First-principles data

otherwise H-covered Ge(001)-2×1, reaction Si2H6(g) → SiH3* + SiH3* (dissociative adsorption; SiH3 goes to the Ge atom and SiH3 to the Ga atom) at the two atoms of one dimer (bare Ge and bare Ga), 2.56 nm² cell; r2SCAN+rVV10; Si-Ge distance at the transition state (a bond that the reaction forms): 2.56 Å; Si-Ga distance at the transition state (a bond that the reaction forms): 2.99 Å; Si-Si distance at the transition state (a bond that the reaction breaks): 2.49 Å; lower bound on the transition state's imaginary frequency: 200 cm-1